Computed values

Compound	Symmetry	Case	Theory	Result
Ca-Ga-Al compound Ca2Ga3Al	Cm	(010) surface plane, 9.0 Å thin film	r²SCAN	E_vac − E_F 3.77 eV
magnesium sulfide MgS	Pmmn	point defect Bi(Mg) (site 2 of 2), site fraction 1/24	PBEsol+D3	total magnetic moment per cell 1 μB; highest spin magnetic moment among all atomic sites 0.241 μB